{"compound": "Bi3CuGe6O18", "space_group": "P1", "method": "r²SCAN", "E_form [eV/atom]": -1.50}